First-principles data

[ωB97X-D3(BJ)] TaI5 + CH3OH → Ta(CH3O)I4 + HI protolysis transition state in the gas phase, on the S = 0 spin surface: length of the breaking Ta–I bond = 3.01 Å, Ta–I Mayer BO (bond being broken) = 0.55, length of the breaking H–O bond = 1.44 Å, H–O Mayer BO (bond being broken) = 0.19, Ta-O distance (forming bond) = 1.98 Å, Mayer bond order of the developing tantalum–oxygen bond = 0.88
[ωB97X-D3(BJ)] the gas-phase ligand exchange TaI5 + SiH3N(CH3)2 → Ta(N(CH3)2)I4 + SiH3I: d(Ta-I) for the reacting bond of reactant 1 = 2.61 Å, Ta–I Mayer bond order in the first reactant (reacting bond) = 1.26, Hirshfeld charge q_Ta in reactant 1 = 0.34 e, second reactant's reacting Si–N bond length = 1.72 Å, MBO(Si–N) for the reacting bond in the second reactant = 1.11, Hirshfeld charge on Si in the second reactant = 0.34 e
[ωB97X-D3(BJ)] H + TaI5 → HI + TaI4 (abstraction, gas phase): d(Ta-I) for the reacting bond of reactant 1 = 2.61 Å, Ta–I Mayer bond order in the first reactant (reacting bond) = 1.26, Hirshfeld charge q_Ta in reactant 1 = 0.34 e
[ωB97X-D3(BJ)] gas-phase reaction TaI5 + CH3OH → Ta(CH3O)I4 + HI: d(Ta-I) for the reacting bond of reactant 1 = 2.61 Å, Ta–I Mayer bond order in the first reactant (reacting bond) = 1.26, Hirshfeld charge q_Ta in reactant 1 = 0.34 e, second reactant's reacting H–O bond length = 0.96 Å, MBO(H–O) for the reacting bond in the second reactant = 0.98
[ωB97X-D3(BJ)] gaseous TaI4⁻, triplet, anion of: tantalum tetraiodide: r(Ta-I) (center to ligand) = 2.673 Å, smallest I–Ta–I valence angle = 109 °, maximum bond angle θ(I-Ta-I) = 110 °
[ωB97X-D3(BJ)] ligand redistribution TaI5(g) + AlCl3(g) → TaClI4(g) + AlCl2I(g): d(Ta-I) for the reacting bond of reactant 1 = 2.61 Å, Ta–I Mayer bond order in the first reactant (reacting bond) = 1.26, Hirshfeld charge q_Ta in reactant 1 = 0.34 e, second reactant's reacting Al–Cl bond length = 2.07 Å, MBO(Al–Cl) for the reacting bond in the second reactant = 1.27, Hirshfeld charge on Al in the second reactant = 0.54 e